A C atom (in C4H10Al; bonded to 3 H and C; one of 2 alike) of reacted AlEt3 (split into C4H10Al (on O) and C2H5 (on Si)) on OH-terminated amorphous SiO2 (4.1 OH nm⁻²) (coverage = 0.69/nm2) was studied in r2SCAN on r2SCAN+rVV10 geometries (remark: one small patch, and a learned potential made the glass; the surface is metastable, as it has a lower form; other products may be lower), where its ground-state Bader charge of C equals 0.04 e, its final-state partial charge on C from Bader analysis, including the charge of the core hole equals -1.11 e and its core-hole-induced increase in the adsorbate's Bader electron count (overestimates CT) equals 0.08.
A C atom (bonded to 3 H and C; one of 2 alike) of intact adsorbed iPrOH on bare Ru(0001) (coverage 0.99 per nm²) was studied in r2SCAN on r2SCAN+rVV10 geometries, where its ground-state Bader charge of C equals 0.01 e, its final-state partial charge on C from Bader analysis, including the charge of the core hole equals -1.11 e, its core-hole-induced increase in the adsorbate's Bader electron count (overestimates CT) equals 0.33 and its initial-state ΔBE(C 1s) range across like atoms (max − min) equals 0.19 eV.
A C atom (in C5H5N; bonded to H, C and N) of reacted pyridine (inserted into a surface Si-Si bond) on silicon (100) surface in the 2×1 reconstruction with one fluorine atom bonded to each dimer atom (coverage = 0.85/nm2) was studied in r2SCAN on r2SCAN+rVV10 geometries (remark: other products may be lower), where its ground-state Bader charge of C equals 0.28 e, its final-state partial charge on C from Bader analysis, including the charge of the core hole equals -0.83 e and its core-hole-induced increase in the adsorbate's Bader electron count (overestimates CT) equals 0.29.
Within r2SCAN on r2SCAN+rVV10 geometries, a C atom (in CH2O; bonded to 2 H and O, and to 2 Mo of the surface) of the adsorbed product of the step OMe* → H2C=O* + H* (earlier: OMe is adsorbed alone) on pristine molybdenum (110) substrate (coverage = 0.89/nm2) (remark: the product may have lower forms) is found to have a ground-state Bader charge of C of -0.01 e, a final-state partial charge on C from Bader analysis, including the charge of the core hole of -0.74 e and a core-hole-induced increase in the adsorbate's Bader electron count (overestimates CT) of 0.68.
A C atom (bonded to O and Ru; one of 2 alike) of intact adsorbed RuCpEt(CO)2 on amorphous Al2O3 with 7.2 OH per nm² (coverage 0.90 per nm²) was studied in r2SCAN on r2SCAN+rVV10 geometries (remark: one small patch, and a learned potential made the glass; the surface is metastable, as it has a lower form), where its ground-state Bader charge of C equals 0.97 e, its final-state partial charge on C from Bader analysis, including the charge of the core hole equals 0.42 e, its core-hole-induced increase in the adsorbate's Bader electron count (overestimates CT) equals 0.07 and its initial-state ΔBE(C 1s) range across like atoms (max − min) equals 0.33 eV.
A C atom (bonded to 2 O and C) of intact adsorbed EtCOOH on amorphous HfO2 with 6.7 OH per nm² (coverage 0.84 per nm²) was studied in r2SCAN on r2SCAN+rVV10 geometries (remark: one small patch, and a learned potential made the glass), where its ground-state Bader charge of C equals 1.62 e.